Computed values

DFT (r2SCAN) gives La2Y2Mg (C2/m, No. 12) a mean Bader charge (La) of 0.03 e, a mean Bader charge (Y) of 0.26 e and a mean Bader charge (Mg) of -0.59 e.
DFT (r2SCAN) predicts that Co3Zn5 (Fmmm, No. 69) has a mean Bader charge (Co) of -0.12 e and a mean Bader charge (Zn) of 0.07 e.
r2SCAN+rVV10 gives silicon monophosphide (C2/m, No. 12) a mean Bader charge (Si) of 1.49 e and a mean Bader charge (P) of -1.49 e.
DFT (r2SCAN) gives La5Au2In (I4/mcm, No. 140) a mean Bader charge (La) of 1.12 e, a mean Bader charge (Au) of -1.84 e and a mean Bader charge (In) of -1.92 e.
DFT (r2SCAN) predicts that YIn2Ga (P4/mmm) has a mean Bader charge (Y) of 1.48 e, a mean Bader charge (In) of -0.41 e and a mean Bader charge (Ga) of -0.66 e.
r2SCAN+rVV10 gives Y2CBr2 (P-3m1) a mean Bader charge (Y) of 1.89 e, a mean Bader charge (C) of -2.31 e and a mean Bader charge (Br) of -0.73 e.
DFT (r2SCAN) predicts that In12GaBi3 (P4/mmm, No. 123) has a mean Bader charge (In) of 0.08 e, a mean Bader charge (Ga) of -0.08 e and a mean Bader charge (Bi) of -0.31 e.
DFT (r2SCAN) gives BaCa2Zn6 (P6/mmm, No. 191) a mean Bader charge (Ba) of 1.12 e, a mean Bader charge (Ca) of 1.40 e and a mean Bader charge (Zn) of -0.65 e.
DFT (r2SCAN) gives Ba4Ag3Te (Pm, No. 6) a mean Bader charge (Ba) of 1.16 e, a mean Bader charge (Ag) of -1.08 e and a mean Bader charge (Te) of -1.41 e.
r2SCAN+rVV10 gives SeAtBr (P1, No. 1) a mean Bader charge (Se) of 0.09 e, a mean Bader charge (At) of 0.24 e and a mean Bader charge (Br) of -0.33 e.
DFT (r2SCAN) gives NiRhZnGe (I-4m2) a mean Bader charge (Ni) of -0.05 e, a mean Bader charge (Rh) of -0.62 e, a mean Bader charge (Zn) of 0.47 e and a mean Bader charge (Ge) of 0.20 e.
DFT (r2SCAN) gives La2RhIrP2O2 (P-4m2) a mean Bader charge (La) of 2.00 e, a mean Bader charge (Rh) of -0.17 e, a mean Bader charge (Ir) of -0.45 e, a mean Bader charge (P) of -0.35 e and a mean Bader charge (O) of -1.34 e.
DFT (r2SCAN) gives Cs2HPO4·2H2O (P21/c) a mean Bader charge (Cs) of 0.91 e, a mean Bader charge (H) of 0.63 e, a mean Bader charge (P) of 3.85 e and a mean Bader charge (O) of -1.47 e.
DFT (r2SCAN) gives Sc2Mg2Ag3 (R-3m) a mean Bader charge (Sc) of 1.53 e, a mean Bader charge (Mg) of 1.37 e and a mean Bader charge (Ag) of -1.93 e.
DFT (r2SCAN) predicts that V3Cr3Si2 (R32) has a mean Bader charge (V) of 0.71 e, a mean Bader charge (Cr) of 0.08 e and a mean Bader charge (Si) of -1.19 e.
r2SCAN+rVV10 predicts that SnSe (R3m) has a mean Bader charge (Sn) of 0.91 e and a mean Bader charge (Se) of -0.91 e.
r2SCAN+rVV10 gives C12H16Cl2O3S (P-1, No. 2) a mean Bader charge (C) of 0.03 e, a mean Bader charge (H) of 0.06 e, a mean Bader charge (O) of -1.32 e, a mean Bader charge (S) of 3.25 e and a mean Bader charge (Cl) of -0.30 e.
DFT (r2SCAN) predicts that Ti6MnIr5 (Cmmm, No. 65) has a mean Bader charge (Ti) of 1.50 e, a mean Bader charge (Mn) of -0.49 e and a mean Bader charge (Ir) of -1.70 e.
DFT (r2SCAN) predicts that Zr2Ta2Rh (I4/mmm, No. 139) has a mean Bader charge (Zr) of 1.22 e, a mean Bader charge (Ta) of -0.40 e and a mean Bader charge (Rh) of -1.63 e.
r2SCAN+rVV10 predicts that Cs2InGaS4 (Fddd, No. 70) has a mean Bader charge (Cs) of 0.84 e, a mean Bader charge (In) of 1.26 e, a mean Bader charge (Ga) of 1.28 e and a mean Bader charge (S) of -1.05 e.
DFT (r2SCAN) predicts that La3Ag4Al4 (Immm, No. 71) has a mean Bader charge (La) of 1.47 e, a mean Bader charge (Ag) of -1.39 e and a mean Bader charge (Al) of 0.29 e.
DFT (r2SCAN) gives Dy12Re5C15 (P-62m, No. 189) a mean Bader charge (Dy) of 1.72 e, a mean Bader charge (Re) of 0.26 e and a mean Bader charge (C) of -1.47 e.
DFT (r2SCAN) gives MoMnPt14 (P4/mmm, No. 123) a mean Bader charge (Mo) of 1.32 e, a mean Bader charge (Mn) of 1.13 e and a mean Bader charge (Pt) of -0.18 e.
DFT (r2SCAN) gives Co3Be2Ge (P-3m1, No. 164) a mean Bader charge (Co) of -1.03 e, a mean Bader charge (Be) of 1.55 e and a mean Bader charge (Ge) of -0.02 e.
DFT (r2SCAN) gives MoPd2Zn (P4/mmm, No. 123) a mean Bader charge (Mo) of 0.68 e, a mean Bader charge (Pd) of -0.54 e and a mean Bader charge (Zn) of 0.41 e.
r2SCAN+rVV10 predicts that Ba2BiPaS6 (C2/m, No. 12) has a mean Bader charge (Ba) of 1.54 e, a mean Bader charge (Bi) of 1.45 e, a mean Bader charge (Pa) of 2.32 e and a mean Bader charge (S) of -1.14 e.
DFT (r2SCAN) predicts that YAgGa2 (Pnma, No. 62) has a mean Bader charge (Y) of 1.62 e, a mean Bader charge (Ag) of -0.61 e and a mean Bader charge (Ga) of -0.50 e.
DFT (r2SCAN) predicts that Ba2Pd4PtSn3 (P-4m2, No. 115) has a mean Bader charge (Ba) of 1.29 e, a mean Bader charge (Pd) of -0.66 e, a mean Bader charge (Pt) of -0.74 e and a mean Bader charge (Sn) of 0.27 e.
DFT (r2SCAN) gives Cr3C (Cmcm) a mean Bader charge (Cr) of 0.53 e and a mean Bader charge (C) of -1.59 e.
DFT (r2SCAN) predicts that YW2Si2 (I4/mmm, No. 139) has a mean Bader charge (Y) of 1.67 e, a mean Bader charge (W) of 0.09 e and a mean Bader charge (Si) of -0.93 e.
DFT (r2SCAN) gives TiV2Mn3 (P4/mmm) a mean Bader charge (Ti) of 1.10 e, a mean Bader charge (V) of 0.61 e and a mean Bader charge (Mn) of -0.77 e.
r2SCAN+rVV10 gives C16H12Mn3N2O16 (P-1, No. 2) a mean Bader charge (N) of -1.35 e, a mean Bader charge (H) of 0.47 e, a mean Bader charge (Mn) of 1.62 e, a mean Bader charge (C) of 0.79 e and a mean Bader charge (O) of -1.28 e.